Simulation summary

r2SCAN meta-GGA predicts that Sc$_{2}$In$_{2}$GaN$_{5}$ [#166] (remark: doubtful) has a mean lattice thermal conductivity at 300 K of 5.859 W/(m K), a lattice thermal conductivity across the c axis at 300 K of 6.814 W/(m K), a lattice thermal conductivity along the c axis at 300 K of 3.949 W/(m K) and a mean lattice thermal conductivity at 300 K with a single isotope of each element of 5.874 W/(m K).

PET-OMAD-S+D3(BJ) (machine-learned potential) gives orthorhombic LiMgN a mean lattice thermal conductivity at 300 K of 10.46 W/(m K) and a mean lattice thermal conductivity at 300 K with a single isotope of each element of 10.64 W/(m K).